Calculations on a substitutional Bi impurity at the Al site in normal spinel Al2MgO4 with HSE06 hybrid DFT (remark: a charge may not be stable) yield a zero-phonon transition energy for electron capture by the q = +1 defect of 4.53 eV, a structural relaxation energy after a defect of charge +1 captures an electron of 1.22 eV, an average phonon energy for electron capture in charge state +1 of 82 meV, a Huang–Rhys factor S (lower bound, electron capture, q = +1) of 14.9, a classical energy barrier to non-radiative electron capture by the defect in charge state +1 of 2.23 eV and a peak emission energy Eem for electron capture at charge +1 (if radiative) of 3.31 eV.

Calculations on a defect pair of Mg on a lattice site and O on a lattice site in diamond (C) (charge -1, spin 1/2, about Cs symmetry, nucleus: C with 4 C at 1.53 to 1.54 Å, 3.7 Å from the atom with the most spin, mean of 2 alike) with DD-PBE0 on HSE06 geometries yield a ¹³C Fermi contact term a of 12.0 MHz, a dipolar part of the ¹³C hyperfine interaction, (A∥ − A_iso)/2 of 1.46 MHz and a spin-up minus spin-down electron count in the atom's Voronoi cell of 0.011 electrons.

Calculations on the band of the scissor of CH2 bonded to C and Zn (one mode per cell) at the reacting site after the step O-H* + ZnEt2 → O-ZnEt* + C2H6 on OH-terminated amorphous InGaZnO4 (6.9 OH nm⁻²) (cell area 1.2 nm²) with DFT (PBEsol) (remark: such values missed their lab check in r2SCAN+rVV10; one small patch, and a learned potential made the glass; the product may have lower forms) yield a harmonic vibrational wavenumber ν̃ of 1383 cm⁻¹.

Calculations on Ti at the Σ3 (112)[1-10] coherent twin boundary in bcc W (W-site substitution, solute areal density 1.36 nm⁻²) with PBEsol with spin–orbit coupling + Landauer transport (remark: the same calculation in r2SCAN missed its lab check on pure metals' clean boundaries; the solute hardly binds there; the solute's site lies off the boundary plane; the functionals differ widely on the added resistance; may not be converged) yield a RA_doped − RA_clean of 0.070 fΩ m², an area-specific resistance of 1.26 fΩ m², a 1 − T̄ (T̄ = mean electron transmission probability) of 49.7 % and a G/A (Landauer) of 0.3933 ×10¹⁵ S/m².

Calculations on a defect pair of a substitutional Cl impurity at the O site and F in an interstitial position in monoclinic ZrO2 (charge -1, spin 1/2, on the O site with 3 Zr at a mean 2.09 Å, about C1 symmetry, nucleus: F with 3 Zr at 2.14 to 2.56 Å and 1 O at 2.29 Å, part of the defect, 3.37 Å from the atom with the most spin) with PBEsol on HSE06 geometries (remark: in a test radical the isotropic part was over 25% off the all-electron value) yield an isotropic ¹⁹F hyperfine coupling constant of 15.2 MHz and an anisotropic ¹⁹F hyperfine constant b (A∥ = a + 2b) of 5.57 MHz.

With LAK on r2SCAN geometries, we obtain for an O atom (bonded to 1 Ga and 3 Zn; 3.01 Å from the defect) at an O vacancy holding one H (charge +1; as H on metal; the missing O was bonded to 1 Ga and 3 Zn; nearest metals Ga at 1.8 Å, Zn at 2.0 Å, Zn at 2.5 Å, Zn at 2.7 Å and Ga at 3.2 Å) in a-Ga-Zn-O (cation ratio Ga:Zn = 1:5) (remark: such values missed their lab check; a learned potential made the glass) an electric quadrupole coupling constant C_Q of the O-17 nucleus of 3.66 MHz.

Calculations on the gas-phase conversion of Sn(CH3)4 to Sn(CH3)3Br via protonolysis by HBr with release of CH4 with PW6B95-D3(BJ)//ωB97X-D3(BJ) yield a H(products) − H(reactants) at 298 K of -148.4 kJ/mol.

Calculations on a Br atom (bonded to Ti, and to Ti of the surface; Br-Ti 2.52 Å, Br-surface Ti 2.58 Å; one of 2 alike) of intact adsorbed TiBr4 on clean C54-TiSi2(001) (adsorbate coverage of 0.64 per nm²) with r2SCAN+rVV10 (remark: the thin slab distorts; the surface is metastable, as it has a lower form; partly dissociated, with a bond stretched by over 18%) yield a height above the topmost non-hydrogen atom of the adsorbate-free surface of 2.6 angstrom.

With TASK, we obtain for interstitial H near the interface of amorphous Al2O3 on SnO(001) (5.3 Å into the SnO from interface 2, bonded to 1 O at charge +1, bonded to 2 Sn at charge -1) (remark: one site in one model; one charge is only metastable; the same calculation in HSE06 missed its lab check) a (+1/0) charge transition level above the VBM of SnO of 0.77 eV and a (0/-1) charge transition level above the VBM of SnO of -0.03 eV.

Calculations on the reaction Rh(cod)(Cp)* → Rh(cyclo[CH2CH2CHCHCH2CHCHCH])(Cp)* + H* on Rh(211) precovered with 11.2 H per nm² (1.78 nm² cell, cod: 1,5-cyclooctadiene) with harmonic transition-state theory on optB88-vdW//rev-vdW-DF2 (remark: the same calculation in rev-vdW-DF2 missed its lab check on clean surfaces' barriers; the barrier may be too high, as the path starts above the reactants' lowest state; may be too fast, as any rise to the separated fragments isn't counted) yield a log10 of the probability of reaction per impinging gas molecule at 300 °C, provided the layer does not block it of 0.0.

Calculations on a Ga atom (bonded to 5 O; to 4 O without the defect; 3.20 Å from the defect) at an O vacancy (charge +2; the missing O was bonded to 1 In and 2 Ga; nearest metals Ga at 1.8 Å, In at 1.9 Å, Ga at 2.9 Å, Ga at 3.2 Å and In at 3.7 Å) in a-In-Ga-O (cation ratio In:Ga = 1:1) with LAK on r2SCAN geometries (remark: such values missed their lab check; a learned potential made the glass) yield a ⁷¹Ga C_Q of 14.8 MHz.

Calculations on an O atom (bonded to 3 In and 1 Zn at 2.00 to 2.21 Å) in amorphous In-Zn oxide (In:Zn = 2:1) (defect-free, quenched sample 6) with LAK on r2SCAN geometries (remark: such values missed their lab check; a learned potential made the glass) yield an electric quadrupole coupling constant C_Q of the O-17 nucleus of 3.09 MHz.

With r2SCAN meta-GGA, we obtain for an O atom (bonded to 1 In, 2 Ga and 1 Zn; to 1 In and 2 Ga without the defect; 3.71 Å from the defect) at interstitial H (charge +1; as a hydroxyl; nearest metals Zn at 2.4 Å, Ga at 2.5 Å, In at 2.7 Å, Zn at 2.8 Å and Zn at 2.9 Å) in non-crystalline In–Ga–Zn oxide with [In]:[Ga]:[Zn] = 1:2:1 (remark: such values missed their lab check; a learned potential made the glass; the sign means little, as η is near 1) an electric quadrupole coupling constant C_Q of the O-17 nucleus of 2.65 MHz and an asymmetry ηQ of the quadrupole coupling tensor of 0.95.

Calculations on Al on Si's site near the interface of SiO2 on the polar faces of Al0.25Ga0.75N (1.3 Å into the amorphous SiO2 from interface 2, the N face, (000-1), of Al0.25Ga0.75N against SiO2, at a site bonded to 1 N + 3 O, Fermi level at the VBM of Al0.25Ga0.75N, against fcc Al and Si) with r2SCAN meta-GGA (remark: one site in one model; not checked against measurements) yield an E_f (q = 0) of 1.29 eV and an E_f (q = -1) of 1.65 eV.

Calculations on a defect pair of a Si-on-C antisite defect and a C monovacancy in 4H-SiC (C h site and C k site, spin polarization 1 μB at q=+1, 0 μB at q=0, metastable atomic arrangement at q=+1) with HISS (remark: such barriers missed their lab check, and real ones can be far lower) yield a classical electron capture barrier at charge +1 from the configuration coordinate diagram of 1.51 eV, a Marcus barrier height for electron trapping at the defect with charge +1 of 0.77 eV and a Marcus activation energy for hole capture by the defect in charge state 0 of 0.31 eV.

With HSE06-D3(BJ)//r2SCAN+rVV10, we obtain for the reaction O-HfCl3* + AcOH → O-HfCl2(OAc)* + HCl (co-reactant's ligand exchange; following O-H* + HfCl4 → O-HfCl3* + HCl; the grafted Hf is bonded to one O and one OH of the surface) on α-cristobalite SiO2(101) with 4.9 single silanols per nm² (1.63 nm² cell) (remark: not checked against measurements) an E_ads before reaction (negative = bound) of -1.24 eV and an energy of the separated products relative to the separated reactants of -0.27 eV.

With r2SCAN on a learned potential's geometries, we obtain for a single S atom inserted into amorphous Ti42Si8N50 (mean value for the set of cells) (remark: a learned potential made the glass; too high, as those sites weren't relaxed in DFT) a median energy of its other sites above the most stable of 4.25 eV.

Calculations on a substitutional Na impurity at the Bi site in alpha-Bi2Se3 with r2SCAN+rVV10 yield a distance between Na and its nearest neighbor Se in the -2 charge state of 2.91 angstrom and a Δr(Na) from the lattice site, q = -2 of 0.01 angstrom.

With r2SCAN on HSE06 geometries, we obtain for a defect pair of a substitutional B impurity at the Ga site and a substitutional In impurity at the Ga site in gallium nitride GaN (charge +1, spin 1/2, about C1 symmetry, nucleus: In with 4 N at 2.09 to 2.16 Å, part of the defect, 3.83 Å from the atom with the most spin) (remark: the isotropic part lacks core polarization) an indium-115 isotropic HFC constant of -3.92 MHz and a b(¹¹⁵In) (A∥ = a + 2b) of 0.31 MHz.

With DD-r2SCAN, we obtain for a defect pair of a substitutional Fe impurity at the Ga site and a substitutional Sn impurity at the Ga site in monoclinic Ga2O3 (most stable geometry for each charge state) (remark: not checked against measurements) a relaxation volume ΔV_rel of the 0 charge state of 10.6 Å^3.

With r2SCAN meta-GGA, we obtain for a Zn atom (bonded to 4 O; 3.43 Å from the defect) at an O vacancy with one H 2.5 Å away (charge -1; as H on metal; the missing O was bonded to 2 Ga and 1 Zn; the metals nearest to the vacant site are Ga at 1.4 Å, Zn at 1.6 Å, Ga at 2.9 Å, Ga at 3.4 Å and Zn at 3.4 Å) in non-crystalline In–Ga–Zn oxide with [In]:[Ga]:[Zn] = 2:3:1 (remark: not checked against measurements; a learned potential made the glass; metals trap two of the electrons, and in HSE06 such forms are almost never as stable as charge +1; without the cell's charged background, about 0.2 eV higher per unit of positive charge; with the core hole its sign may differ) an initial-state contribution to the Zn 1s binding energy shift from the average over Zn atoms in the defect-free film of -0.50 eV and an initial-state Zn 1s core-level binding energy shift relative to the same atom in the defect-free structure of 0.03 eV.

Calculations on a Si atom (in ClSi; bonded to Cl, and to 3 Pd of the surface) of reacted Si2Cl6 (split into Cl3Si (on Pd), 2 × Cl (on Pd) and ClSi (on Pd)) on pristine palladium (111) substrate (adsorbate coverage of 0.95 per nm²) with r2SCAN+rVV10 (remark: other products may be lower) yield a length of the Si–Cl bond of 2.02 angstrom, a length of the shortest bond from silicon to surface palladium of 2.21 angstrom, a length of the longest bond from silicon to surface palladium of 2.27 angstrom and a height above the topmost non-hydrogen atom of the adsorbate-free surface of 1.6 angstrom.

Calculations on the band of the C-C stretch of CH bonded to two C and Ru (mixed with the C-C stretch of CH bonded to two C; the lower in wavenumber of 2 such; one mode per cell) at the reacting site before the step C5H5* + H* → CpH (earlier: CpH dissociates at a bond to H) on pristine Ru(0001) slab (cell area 1.0 nm²) with DFT (PBEsol) yield a ⟨d⟩ of the stretching bonds of 1.464 angstrom.

With r2SCAN ΔSCF on r2SCAN+rVV10 geometries, we obtain for a surface Ti atom (bonded to 3 N, and to N of the adsorbate; 0.7 Å above the adsorbate-free surface's top heavy atom) beside intact adsorbed NH2 on (111) surface of TiN with a full NH overlayer where the next nitrogen layer would lie (adsorbate coverage of 1.08 per nm²) (remark: its lab check passed, but had no case like this; an idealized termination; at best metastable, as a reacted form is lower; a bond of the surface opens) a Ti 2p3/2 binding energy shift relative to the substrate peak of 0.86 eV, an initial-state Ti 2p3/2 chemical shift referenced to the substrate signal of 0.51 eV and a final-state contribution to the Ti 2p3/2 core-level shift relative to the substrate peak of 0.35 eV.

Calculations on a substitutional Ir impurity at the Hf site in monoclinic HfO2 (charge -2, spin 1/2, about C1 symmetry, nucleus: O with 2 Hf at 1.94 to 1.95 Å, 2.96 Å from the atom with the most spin) with r2SCAN on HSE06 geometries (remark: this charge is never the stable one) yield a quadrupolar coupling constant χ of oxygen-17 of 1.17 MHz and a spin-up minus spin-down electron count in the atom's Voronoi cell of 0.011 electrons.

Calculations on a free-standing (001) slab of tetragonal (P42/nmc) Hf0.5Zr0.5O2 with 6 cation layers (cations ordered in alternating Hf and Zr planes, 4 H2O added to each face of the 26 Å² surface cell, Miller indices for a 3.6 × 3.6 × 5.2 Å cell) with r2SCAN+rVV10 (remark: not checked against measurements; it may have no barrier to the lower form; some molecules are loosely bound and turn easily; sensitive to the arrangement of H; only metastable) yield an ECoN in cation layer 1 (numbered from the side with the higher vacuum level) of 6.6, an ECoN in cation layer 2 (numbered from the side with the higher vacuum level) of 6.7, an ECoN in cation layer 3 (numbered from the side with the higher vacuum level) of 6.7, an ECoN in cation layer 4 (numbered from the side with the higher vacuum level) of 6.7, an ECoN in cation layer 5 (numbered from the side with the higher vacuum level) of 6.7 and an ECoN in cation layer 6 (numbered from the side with the higher vacuum level) of 6.7.

Calculations on an N atom (bonded to 2 C and Mo, and to Al of the surface) of intact adsorbed Mo(NtBu)2(NMe2)2 on amorphous Al2O3 surface at a coverage of 7.2 OH per nm² (adsorbate coverage of 0.45 per nm²) with r2SCAN+rVV10 (remark: one small patch, and a learned potential made the glass; the surface is metastable, as it has a lower form; at best metastable, as a reacted form is lower; a bond of the surface opens) yield a length of the N–C bond of 1.49 angstrom, a length of the N–Mo bond of 2.16 angstrom, a r(N_ads–Al_surf) of 2.03 angstrom and a height above the topmost non-hydrogen atom of the adsorbate-free surface of 0.3 angstrom.

With r2SCAN meta-GGA, we obtain for Re diffusing interstitially in titanium carbide TiC [Fm-3m] a Bader charge on Re in the most stable configuration of 1.13 e, a Re magnetic moment in the lowest-energy configuration of 0 μB, a defect-induced volume change upon relaxation, lowest-energy state of 24.3 Å^3, a shortest Re-C distance in the lowest-energy state of 1.94 angstrom and a shortest Re-Ti distance in the lowest-energy state of 2.35 angstrom.

With rev-vdW-DF2//r2SCAN+rVV10, we obtain for the etch step *IrF5 + *F → IrF6(g) (the Ir is an adatom, and takes F from the terrace) on Ir(111) with 8.8×10¹⁴ cm⁻² F adsorbed on the terrace (1.02 nm² surface cell) (remark: not checked against measurements; the open-shell product is less sure; the path was followed in a higher electronic state) a reaction energy of the product desorption step of 1.79 eV.

Calculations on a substitutional vanadium impurity at the Al site in aluminum nitride AlN (q = +1, S = 1/2, approximate Cs symmetry) with r2SCAN on HSE06 geometries (remark: sensitive to the k-mesh) yield a combined contribution of all aluminum atoms to the net spin magnetisation of 0.04 electrons, a combined contribution of all nitrogen atoms to the net spin magnetisation of 0.01 electrons and a combined contribution of all vanadium atoms to the net spin magnetisation of 0.95 electrons.

With HSE06-D3(BJ)//r2SCAN+rVV10, we obtain for the reaction Zr(C2H5)4* → Zr vacancy + Zr(C2H5)4(g) at a top Zr atom (originally bonded to 6 F) on β-ZrF4(-111) (1.80 nm² cell) (remark: not checked against measurements) a ΔE_des of the etch product of 1.57 eV.

With r2SCAN meta-GGA, we obtain for a defect pair of C in an interstitial position and a Hf monovacancy in hafnium silicide HfSi2 [Cmcm] a relaxation volume V_rel calculated with a supercell of 216 lattice sites of -0.6 Å^3, a shortest defect–Si distance of 1.83 angstrom, an offset of the C atom from the centre of the vacant lattice site of 1.59 angstrom and a Bader net charge of the carbon atom forming the defect of -2.66 e.